DFT results

[PBEsol] CdCN2 (space group R-3m) (remark: doubtful: two programs disagree under PBEsol): κ_lat ⊥ c at room temperature = 5.512 W/(m·K), c-axis lattice thermal conductivity at room temperature = 6.672 W/(m·K)
[r2SCAN] In₃GaAs₃Bi (space group R3m, no. 160) (remark: doubtful; metallic, and in good metals electrons carry most of the heat; the lattice part leaves out scattering by electrons, so may be too high): κ_lat ⊥ c at room temperature = 12.75 W/(m·K)
[r2SCAN] Mg2SSe (space group R-3m) (remark: doubtful: two programs disagree under PBEsol): κ_lat ⊥ c at room temperature = 5.512 W/(m·K)
[PBEsol] CaZrV₂O₈ (space group I-4m2, no. 119) (remark: doubtful): κ_lat ⊥ c at room temperature = 5.249 W/(m·K)
[PBEsol] ferroelectric LiTaO₃, at 15 GPa (remark: doubtful): κ_lat ⊥ c at room temperature = 9.388 W/(m·K); vs observed: LiTaO3 (R3c) at ambient pressure: thermal conductivity 4.4 W/(m K) (298 K)
[PBEsol] Hf₂N₂O (space group I4/mmm, no. 139) (remark: doubtful): κ_lat ⊥ c at room temperature = 31.07 W/(m·K)
[PBEsol] In₇P₂As₂Sb₃ (space group I-4m2, no. 119) (remark: doubtful): κ_lat ⊥ c at room temperature = 9.095 W/(m·K)
[r2SCAN] SiGe7 (space group R3) (remark: doubtful; metallic, and in good metals electrons carry most of the heat; the lattice part leaves out scattering by electrons, so may be too high): κ_lat ⊥ c at room temperature = 12.87 W/(m·K)
[r2SCAN] Ag₂InGaO₄ (space group R-3m, no. 166), 1 + 1 superlattice: κ_lat ⊥ c at room temperature = 12.18 W/(m·K)
[PBEsol] ZnSe, +3% uniaxial strain along [111] (remark: doubtful: two programs disagree under PBEsol): κ_lat ⊥ c at room temperature = 16.39 W/(m·K); vs observed: unstrained ZnSe (F-43m): thermal conductivity 18 W/(m K) (300 K, CVD material)
[r2SCAN] AgBGeO4 (space group I-4) (remark: doubtful: two programs disagree under PBEsol): κ_lat ⊥ c at room temperature = 4.837 W/(m·K)
[r2SCAN] hexagonal LiO (space group P63/mmc): κ_lat ⊥ c at room temperature = 7.672 W/(m·K)